First-principles data

crystal & theory & remark & result \\
\hline
P42/mnm SnO2(100) on P-3m1 SnS2(0001), fit 2 & r2SCAN+rVV10 & - & W$_{sep}$ 0.286 J/m^2; smallest cross-interface atomic separation 3.01 Å; interface dipole 0.329 eV \\
cubic ZnS(110) on top of monoclinic Y$_2$MoO$_6$(010), coincidence cell 3 & r2SCAN+rVV10 & - & W$_{sep}$ 0.961 J/m^2; smallest cross-interface atomic separation 1.91 Å; interface dipole 0.507 eV \\
cubic CdTe(110) on top of rhombohedral KErTe$_2$(10$\bar{1}$4) & r2SCAN+rVV10 & - & W$_{sep}$ 0.409 J/m^2; smallest cross-interface atomic separation 2.90 Å; interface dipole 0.483 eV \\
cubic ZnGa$_2$O$_4$(110) on top of cubic Cu$_2$O(110) & r2SCAN+rVV10 & - & W$_{sep}$ 1.15 J/m^2; smallest cross-interface atomic separation 1.88 Å; interface dipole 0.0133 eV \\
Ce(001)/K-ended cubic perovskite-structured KMgF$_3$(001) & r2SCAN+rVV10 & this method failed a lab check: a work of adhesion's change between two substrates & W$_{sep}$ 0.220 J/m^2; adhesion energy W$_{ad}$ (capped at twice the metal's surface energy) 0.223 J/m^2; wetting angle 148 ° \\
orthorhombic SrSnO$_3$(001) on top of monoclinic LaTaO$_4$(100) & r2SCAN+rVV10 & - & W$_{sep}$ 1.34 J/m^2; smallest cross-interface atomic separation 2.41 Å; interface dipole 0.0375 eV \\
TiSi$_2$(010) (Cmcm) on top of cubic SrO(100) & r2SCAN+rVV10 & this method failed a lab check: work of separation & W$_{sep}$ 1.98 J/m^2 \\
orthorhombic Ga(111) on top of cubic BeS(110) & r2SCAN+rVV10 & this method failed a lab check: work of separation & W$_{sep}$ 0.466 J/m^2 \\
hexagonal Os(10$\bar{1}$1) on top of orthorhombic NiSi(001) & r2SCAN+rVV10 & - & W$_{sep}$ 4.52 J/m^2; smallest cross-interface atomic separation 2.31 Å; contact potential across the interface 0.842 eV \\
Pm-3m YZn(111) on Fm-3m SrS(100) & r2SCAN+rVV10 & this method failed a lab check: work of separation & W$_{sep}$ 1.03 J/m^2 \\
tetragonal Ca$_4$Sb$_2$O(001) on top of cubic Ca$_3$BiN(110) & r2SCAN+rVV10 & - & W$_{sep}$ 0.604 J/m^2; smallest cross-interface atomic separation 3.03 Å; interface dipole 0.883 eV \\
cubic SrF$_2$(111) on top of tetragonal KAgO(110) & r2SCAN+rVV10 & - & W$_{sep}$ 0.318 J/m^2; smallest cross-interface atomic separation 2.55 Å; interface dipole 0.776 eV \\
tetragonal TaAs(101) on top of cubic Li$_3$Sb(110), coincidence cell 3 & r2SCAN+rVV10 & this method failed a lab check: work of separation & W$_{sep}$ 1.28 J/m^2 \\
P21/c La2Si2O7(011) on F-43m SiGe(110) & r2SCAN+rVV10 & - & W$_{sep}$ 0.773 J/m^2; smallest cross-interface atomic separation 1.70 Å; interface dipole -2.27 eV \\
hexagonal La(0001) on top of cubic SrTiO$_3$(100) & r2SCAN+rVV10 & this method failed a lab check: work of separation & W$_{sep}$ 1.22 J/m^2 \\
P42/mnm RuO2(101) on P42/mnm GeO2(101) & r2SCAN+rVV10 & this method failed a lab check: work of separation & W$_{sep}$ 3.79 J/m^2 \\
I4/mmm TaNi2(001) on Fm-3m CaO(100) & r2SCAN+rVV10 & this method failed a lab check: work of separation & W$_{sep}$ 0.952 J/m^2 \\
Fm-3m NaCl(110) on R-3m SrCN2(01-12), fit 2 & r2SCAN+rVV10 & - & W$_{sep}$ 0.465 J/m^2; smallest cross-interface atomic separation 2.44 Å; interface dipole 0.283 eV \\
P-3m1 ZrTe2(0001) on C2/m NbSb2(001) & r2SCAN+rVV10 & - & W$_{sep}$ 1.25 J/m^2; smallest cross-interface atomic separation 2.76 Å; contact potential across the interface 1.25 eV \\
cubic ZnS(110) on top of rhombohedral GeSb$_2$Te$_4$(0001) & r2SCAN+rVV10 & - & W$_{sep}$ 0.268 J/m^2; smallest cross-interface atomic separation 3.40 Å; interface dipole 0.289 eV \\
I41/amd YVO4(100) on Fm-3m PbS(111) & r2SCAN+rVV10 & - & W$_{sep}$ 0.249 J/m^2; smallest cross-interface atomic separation 2.80 Å; interface dipole 0.408 eV \\
orthorhombic SrHfO$_3$(010) on top of cubic CsPbCl$_3$(100) & r2SCAN+rVV10 & - & W$_{sep}$ 1.18 J/m^2; smallest cross-interface atomic separation 2.45 Å; interface dipole -0.517 eV \\
Fddd TiSi2(010) on P4/nmm PrOBr(001) & r2SCAN+rVV10 & this method failed a lab check: work of separation & W$_{sep}$ 0.304 J/m^2 \\
cubic Cu(100) on top of cubic NaI(100) & r2SCAN+rVV10 & this method failed a lab check: work of separation & W$_{sep}$ 0.541 J/m^2 \\